| Crystal | System | Method | Remark | Result |
|---|---|---|---|---|
| amorphous SiO2 with 4.1 OH per nm² | reaction O-H* + Mo(C6H6)2 → O-Mo(C6H6)(C6H6·H)* at a full inhibitor layer of bis(dimethylamino)dimethylsilane (bound by SiMe2(NMe2)2 + H* → SiC4H12N* + C2H7N; 2.1 per nm²), 1.45 nm² cell | ωB97M-V//r2SCAN+rVV10 | not checked against measurements; a structure isn't fully relaxed; one patch of a glass that a learned potential made; the slab has a lower form | transition-state level, with the zero of energy at the separated reactants 1.90 eV; ETS(inhibited) − ETS(uninhibited), each at its best site 1.83 eV; final-state energy with products adsorbed, relative to reactants at infinite separation 0.92 eV |
| clean ruthenium (0001) surface | reaction HfCpCl3 → C5H4Cl3Hf* + H* (by C-H scission; HfCpCl3 = trichloro(cyclopentadienyl)hafnium) at a full inhibitor layer of butanethiol (bound by BuSH → C4H9S* + ½ H2; 5.7 per nm²), lateral cell area: 1.57 nm² | optB88-vdW//r2SCAN+rVV10 | not checked against measurements; from a constrained structure, not a true saddle; the inhibitors move aside, over an unknown barrier | transition-state level, with the zero of energy at the separated reactants 5.18 eV; barrier height measured from the adsorbed state 5.82 eV; ETS(inhibited) − ETS(uninhibited), each at its best site 6.91 eV |